Calculated properties

[r2SCAN ΔSCF] cubic gallium antimonide, Sb-site S, charge +1, atom: Ga with 1 S at 2.54 Å and 3 Sb at 2.67 Å, 2.5 Å from the defect (remark: such values missed their lab check, which had only other elements; one k-point can split like atoms by about 0.3 eV): Ga 2p binding energy shift with respect to the pristine bulk = 0.59 eV, initial-state Ga 2p binding-energy shift with respect to the pristine crystal = 0.51 eV, final-state contribution to the Ga 2p core-level shift relative to the perfect crystal = 0.08 eV
[r2SCAN ΔSCF on HSE06 geometries] SiO2/GaN stack with interfaces on the polar GaN faces, Ga atom (bonded to 3 N at 1.87 to 1.89 Å; 6.6 Å from the defect's centre; 1.0 Å into the GaN from the interface at the Ga face (0001) of GaN) at an O vacancy with added H (charge +3; 1.6 Å into the amorphous SiO2 from the interface at the Ga face (0001) of GaN) in a stack (remark: atoms' shifts narrowly missed their lab check; one small model of the interface; atoms move off their sites; the passivant doesn't stay bonded at the defect): defect-induced shift in the Ga 2p binding energy of the same atom = 1.16 eV
[r2SCAN ΔSCF] amorphous oxide of Ga and Zn in the atomic ratio 1:2, Ga atom (neighbours O at 1.86, 1.88 and 1.89 Å; H at 1.62 Å; nearest metal Zn at 2.93 Å; 1.62 Å from the defect) at an O vacancy holding two H (charge 0; as two H on metals; the missing O was bonded to 1 Ga and 3 Zn; nearest metals Ga at 1.8 Å, Zn at 2.1 Å, Zn at 2.2 Å, Zn at 3.1 Å and Zn at 3.2 Å) (remark: not checked against measurements; a learned potential made the glass; includes a lasting rearrangement of the glass): ΔEB(Ga 2p) with respect to the pristine-film Ga average = 0.54 eV
[r2SCAN ΔSCF] amorphous oxide of Ga and Zn in the atomic ratio 2:1, Ga atom (neighbours O at 1.83, 1.85 and 1.86 Å; H at 1.59 Å; nearest metal Ga at 2.87 Å; 1.59 Å from the defect) at an O vacancy holding two H (charge +2; as one H on metal and a hydroxyl; the missing O was bonded to 2 Ga and 1 Zn; nearest metals Ga at 1.7 Å, Zn at 2.0 Å, Ga at 2.5 Å, Zn at 2.9 Å and Ga at 3.1 Å) (remark: not checked against measurements; a learned potential made the glass; includes a lasting rearrangement of the glass; without the cell's charged background, about 0.2 eV higher per unit of positive charge): ΔEB(Ga 2p) with respect to the pristine-film Ga average = -0.08 eV
[HSE06 ΔSCF on r2SCAN geometries] cubic gallium(III) phosphide, Ga-site Li, charge -2, atom: Ga with 4 P at 2.31 to 2.38 Å, 3.8 Å from the defect (remark: such values missed their lab check, which had only other elements; one k-point can split like atoms by about 0.3 eV): Ga 2p binding energy shift with respect to the pristine bulk = -0.68 eV
[LAK ΔSCF on r2SCAN geometries] non-crystalline In–Ga–Zn oxide with [In]:[Ga]:[Zn] = 1:4:1, metal with a share of the trapped electrons at interstitial H (charge -1; with two electrons trapped on metals) (remark: not checked against measurements; a learned potential made the glass; without the cell's charged background, about 0.2 eV higher per unit of positive charge; some sites may ionize in a larger cell; most sites include a lasting rearrangement of the glass; most sites are probably less stable than at charge +1): ΔEB(Ga 2p) relative to the Ga average in the defect-free film (mean of 17 sites where the atom is Ga) = -0.56 eV, min. ΔBE(Ga 2p) (17 Ga sites, vs. mean Ga BE of the defect-free film) = -1.18 eV, Ga 2p core-level binding energy shift relative to the Ga average in the defect-free film (maximum over 17 sites where the atom is Ga) = 0.04 eV
[LAK ΔSCF on r2SCAN geometries] amorphous oxide of Ga and Zn in the atomic ratio 1:5, Ga atom (with a share of the trapped electrons; neighbours O at 1.87, 1.87 and 1.89 Å; nearest metal Ga at 2.50 Å; 1.58 Å from the defect) at an O vacancy with one H 2.3 Å away (charge -1; as H on metal; the missing O was bonded to 2 Ga and 1 Zn; the metals nearest to the vacant site are Ga at 1.6 Å, Ga at 1.8 Å, Zn at 2.5 Å, Zn at 2.9 Å and Zn at 3.3 Å) (remark: not checked against measurements; a learned potential made the glass; metals trap two of the electrons, and in HSE06 such forms are almost never as stable as charge +1; without the cell's charged background, about 0.2 eV higher per unit of positive charge): ΔEB(Ga 2p) with respect to the pristine-film Ga average = -0.57 eV
[LAK ΔSCF on r2SCAN geometries] amorphous oxide of In and Ga in the atomic ratio 1:5, Ga atom (with a share of the trapped electrons; neighbours O at 1.86, 1.89 and 1.90 Å; nearest metal In at 2.62 Å; 4.11 Å from the defect) at interstitial H (charge -1; as a hydroxyl; nearest metals Ga at 2.3 Å, Ga at 2.7 Å, Ga at 2.7 Å, Ga at 2.7 Å and In at 2.8 Å) (remark: not checked against measurements; a learned potential made the glass; metals trap two of the electrons, and in HSE06 such forms are almost never as stable as charge +1; includes a lasting rearrangement of the glass; without the cell's charged background, about 0.2 eV higher per unit of positive charge): ΔEB(Ga 2p) with respect to the pristine-film Ga average = -0.55 eV